gaseous MoO2(SiH3)Cl by ωB97X-D3(BJ) (remark: a species has a lower, rearranged form) -> molecular dipole moment 1.82 D